Calculated properties

monoclinic Ti2HfMg3N6 in No. 12 / HSE06 + SOC / undoped Seebeck coefficient at 900 K in the density-of-states scattering model: -236 μV K⁻¹
orthorhombic PbIn4Sr3 in No. 63 / r2SCAN + SOC (remark: The undoped crystal's own electrons and holes change the coefficient by 10 μV/K or more up to 10²⁰ per cm³ at 300 K, up to 10²¹ at 600 K and up to 10²¹ at 900 K, and the second set's often at heavier doping and lower temperature too. Those values hang on the overlap, and on giving electrons and holes the same relaxation time. r2SCAN can close a real gap. HSE06 gives these bands no gap) / undoped Seebeck coefficient at 300 K in the density-of-states scattering model: 31 μV K⁻¹ / undoped Seebeck coefficient at 600 K in the density-of-states scattering model: 39 μV K⁻¹ / undoped Seebeck coefficient at 900 K in the density-of-states scattering model: 39 μV K⁻¹
Cd4ZnO5 in R3m / r2SCAN + SOC (remark: The undoped crystal's own electrons and holes change the coefficient by 10 μV/K or more up to 10¹⁹ per cm³ at 300 K, up to 10²⁰ at 600 K and up to 10²⁰ at 900 K, and the second set's often at heavier doping and lower temperature too. Those values, of which some even have their sign reversed, hang on the gap, and on giving electrons and holes the same relaxation time. r2SCAN usually makes a gap too narrow. HSE06 gives these bands a gap of 1.08 eV) / undoped Seebeck coefficient at 300 K in the density-of-states scattering model: -123 μV K⁻¹ / undoped Seebeck coefficient at 600 K in the density-of-states scattering model: -65 μV K⁻¹ / undoped Seebeck coefficient at 900 K in the density-of-states scattering model: -51 μV K⁻¹
HgCd4Se5 in R3m / r2SCAN + SOC (remark: The undoped crystal's own electrons and holes change the coefficient by 10 μV/K or more up to 10¹⁸ per cm³ at 600 K and up to 10¹⁹ at 900 K, and the second set's often at heavier doping and lower temperature too. Those values, of which some even have their sign reversed, hang on the gap, and on giving electrons and holes the same relaxation time. r2SCAN usually makes a gap too narrow. HSE06 gives these bands a gap of 0.86 eV) / undoped Seebeck coefficient at 300 K in the density-of-states scattering model: -684 μV K⁻¹ / undoped Seebeck coefficient at 600 K in the density-of-states scattering model: -329 μV K⁻¹ / undoped Seebeck coefficient at 900 K in the density-of-states scattering model: -215 μV K⁻¹
orthorhombic InHg2CuS4 in No. 31 / HSE06 + SOC / undoped Seebeck coefficient at 600 K in the density-of-states scattering model: -581 μV K⁻¹ / undoped Seebeck coefficient at 900 K in the density-of-states scattering model: -372 μV K⁻¹
cubic Rh3PrC in No. 221 / HSE06 / undoped Seebeck coefficient at 300 K in the density-of-states scattering model: 4 μV K⁻¹ / undoped Seebeck coefficient at 600 K in the density-of-states scattering model: 8 μV K⁻¹ / undoped Seebeck coefficient at 900 K in the density-of-states scattering model: 13 μV K⁻¹
trigonal La2GeI2 in No. 164 / r2SCAN + SOC (remark: The undoped crystal's own electrons and holes change the coefficient by 10 μV/K or more up to 10¹⁹ per cm³ at 600 K and up to 10²⁰ at 900 K, and the second set's often at heavier doping and lower temperature too. Those values, of which some even have their sign reversed, hang on the gap, and on giving electrons and holes the same relaxation time. r2SCAN usually makes a gap too narrow. HSE06 gives these bands a gap of 0.55 eV) / undoped Seebeck coefficient at 300 K in the density-of-states scattering model: -727 μV K⁻¹ / undoped Seebeck coefficient at 600 K in the density-of-states scattering model: -437 μV K⁻¹ / undoped Seebeck coefficient at 900 K in the density-of-states scattering model: -320 μV K⁻¹
trigonal Bi2Ge2Se5 in No. 164 / r2SCAN + SOC (remark: The undoped crystal's own electrons and holes change the coefficient by 10 μV/K or more up to 10¹⁹ per cm³ at 600 K and up to 10²⁰ at 900 K, and the second set's often at heavier doping and lower temperature too. Those values hang on the gap, and on giving electrons and holes the same relaxation time. r2SCAN usually makes a gap too narrow. HSE06 gives these bands a gap of 0.39 eV) / undoped Seebeck coefficient at 300 K in the density-of-states scattering model: -338 μV K⁻¹ / undoped Seebeck coefficient at 600 K in the density-of-states scattering model: -173 μV K⁻¹ / undoped Seebeck coefficient at 900 K in the density-of-states scattering model: -124 μV K⁻¹
monoclinic PdHg2Tl2Cl8 in No. 12 / r2SCAN + SOC (remark: The holes are so heavy that they may hop rather than move in bands, which the calculation assumes) / undoped Seebeck coefficient at 900 K in the density-of-states scattering model: -973 μV K⁻¹
B2 RuTi / r2SCAN + SOC (remark: The undoped crystal's own electrons and holes change the coefficient by 10 μV/K or more up to 10²¹ per cm³ at 300 K, up to 10²¹ at 600 K and up to 10²¹ at 900 K, and the second set's often at heavier doping and lower temperature too. Those values hang on the overlap, and on giving electrons and holes the same relaxation time. HSE06 gives these bands no gap) / undoped Seebeck coefficient at 300 K in the density-of-states scattering model: 4 μV K⁻¹ / undoped Seebeck coefficient at 600 K in the density-of-states scattering model: 8 μV K⁻¹ / undoped Seebeck coefficient at 900 K in the density-of-states scattering model: 12 μV K⁻¹
cubic Be5Pt in No. 216 / r2SCAN + SOC (remark: The undoped crystal's own electrons and holes change the coefficient by 10 μV/K or more up to 10¹⁹ per cm³ at 300 K, up to 10²⁰ at 600 K and up to 10²⁰ at 900 K, and the second set's often at heavier doping and lower temperature too. Those values hang on the gap, and on giving electrons and holes the same relaxation time. HSE06 gives these bands a gap of 0.31 eV) / undoped Seebeck coefficient at 300 K in the density-of-states scattering model: 111 μV K⁻¹ / undoped Seebeck coefficient at 600 K in the density-of-states scattering model: 126 μV K⁻¹ / undoped Seebeck coefficient at 900 K in the density-of-states scattering model: 110 μV K⁻¹
tetragonal BeHgTe2 in No. 122 / HSE06 + SOC / undoped Seebeck coefficient at 900 K in the density-of-states scattering model: 119 μV K⁻¹
rhombohedral Pt2RbS3 in No. 166 / r2SCAN + SOC (remark: The undoped crystal's own electrons and holes change the coefficient by 10 μV/K or more up to 10¹⁸ per cm³ at 900 K, and the second set's often at heavier doping and lower temperature too. Those values hang on the gap, and on giving electrons and holes the same relaxation time. r2SCAN usually makes a gap too narrow. HSE06 gives these bands a gap of 2.07 eV) / undoped Seebeck coefficient at 900 K in the density-of-states scattering model: -762 μV K⁻¹
Ba5TeS4 in C2/m / r2SCAN + SOC / undoped Seebeck coefficient at 900 K in the density-of-states scattering model: -882 μV K⁻¹
triclinic ordered Ge0.1875Si0.8125 in No. 1 / r2SCAN + SOC (remark: The undoped crystal's own electrons and holes change the coefficient by 10 μV/K or more up to 10¹⁹ per cm³ at 900 K, and the second set's often at heavier doping and lower temperature too. Those values hang on the gap, and on giving electrons and holes the same relaxation time. r2SCAN usually makes a gap too narrow. HSE06 gives these bands a gap of 1.07 eV) / undoped Seebeck coefficient at 600 K in the density-of-states scattering model: 43 μV K⁻¹ / undoped Seebeck coefficient at 900 K in the density-of-states scattering model: 56 μV K⁻¹
monoclinic ZnMg2N2 in No. 12 / r2SCAN + SOC (remark: The undoped crystal's own electrons and holes change the coefficient by 10 μV/K or more up to 10¹⁹ per cm³ at 900 K, and the second set's often at heavier doping and lower temperature too. Those values hang on the gap, and on giving electrons and holes the same relaxation time. r2SCAN usually makes a gap too narrow. HSE06 gives these bands a gap of 1.71 eV) / undoped Seebeck coefficient at 600 K in the density-of-states scattering model: -801 μV K⁻¹ / undoped Seebeck coefficient at 900 K in the density-of-states scattering model: -511 μV K⁻¹
tetragonal In5CuSe4S4 in No. 111 / r2SCAN + SOC (remark: The undoped crystal's own electrons and holes change the coefficient by 10 μV/K or more up to 10¹⁹ per cm³ at 600 K and up to 10²⁰ at 900 K, and the second set's often at heavier doping and lower temperature too. Those values, of which some even have their sign reversed, hang on the gap, and on giving electrons and holes the same relaxation time. r2SCAN usually makes a gap too narrow. HSE06 gives these bands a gap of 1.34 eV; The holes are so heavy that they may hop rather than move in bands, which the calculation assumes) / undoped Seebeck coefficient at 600 K in the density-of-states scattering model: -411 μV K⁻¹ / undoped Seebeck coefficient at 900 K in the density-of-states scattering model: -248 μV K⁻¹
trigonal ScAgS2 in No. 164 / HSE06 + SOC / undoped Seebeck coefficient at 900 K in the density-of-states scattering model: 221 μV K⁻¹
TeSe3O in P1 / r2SCAN + SOC (remark: The undoped crystal's own electrons and holes change the coefficient by 10 μV/K or more up to 10¹⁸ per cm³ at 900 K, and the second set's often at heavier doping and lower temperature too. Those values hang on the gap, and on giving electrons and holes the same relaxation time. r2SCAN usually makes a gap too narrow. HSE06 gives these bands a gap of 1.70 eV) / undoped Seebeck coefficient at 600 K in the density-of-states scattering model: 748 μV K⁻¹ / undoped Seebeck coefficient at 900 K in the density-of-states scattering model: 500 μV K⁻¹
PdSb2 in Pa-3 / r2SCAN + SOC (remark: The undoped crystal's own electrons and holes change the coefficient by 10 μV/K or more up to 10²¹ per cm³ at 300 K, up to 10²¹ at 600 K and up to 10²¹ at 900 K, and the second set's often at heavier doping and lower temperature too. Those values hang on the overlap, and on giving electrons and holes the same relaxation time. HSE06 gives these bands no gap) / undoped Seebeck coefficient at 300 K in the density-of-states scattering model: 6 μV K⁻¹ / undoped Seebeck coefficient at 600 K in the density-of-states scattering model: 11 μV K⁻¹ / undoped Seebeck coefficient at 900 K in the density-of-states scattering model: 11 μV K⁻¹
CaAs in P-62m / HSE06 + SOC / undoped Seebeck coefficient at 300 K in the density-of-states scattering model: -154 μV K⁻¹ / undoped Seebeck coefficient at 600 K in the density-of-states scattering model: -88 μV K⁻¹ / undoped Seebeck coefficient at 900 K in the density-of-states scattering model: -83 μV K⁻¹
monoclinic ordered ZnSiAs1.5P0.5 in No. 5 / HSE06 + SOC / undoped Seebeck coefficient at 900 K in the density-of-states scattering model: 42 μV K⁻¹
monoclinic ScAs3S6 in No. 11 / r2SCAN + SOC (remark: The undoped crystal's own electrons and holes change the coefficient by 10 μV/K or more up to 10¹⁸ per cm³ at 600 K and up to 10¹⁹ at 900 K, and the second set's often at heavier doping and lower temperature too. Those values, of which some even have their sign reversed, hang on the gap, and on giving electrons and holes the same relaxation time. r2SCAN usually makes a gap too narrow. HSE06 gives these bands a gap of 1.25 eV) / undoped Seebeck coefficient at 600 K in the density-of-states scattering model: -486 μV K⁻¹ / undoped Seebeck coefficient at 900 K in the density-of-states scattering model: -312 μV K⁻¹
tetragonal lead disulfide (PbS2) in No. 140 / r2SCAN + SOC (remark: The undoped crystal's own electrons and holes change the coefficient by 10 μV/K or more up to 10¹⁸ per cm³ at 300 K, up to 10¹⁹ at 600 K and up to 10¹⁹ at 900 K, and the second set's often at heavier doping and lower temperature too. Those values, of which some even have their sign reversed, hang on the gap, and on giving electrons and holes the same relaxation time. r2SCAN usually makes a gap too narrow. HSE06 gives these bands a gap of 0.25 eV) / undoped Seebeck coefficient at 300 K in the density-of-states scattering model: 94 μV K⁻¹ / undoped Seebeck coefficient at 600 K in the density-of-states scattering model: 75 μV K⁻¹ / undoped Seebeck coefficient at 900 K in the density-of-states scattering model: 59 μV K⁻¹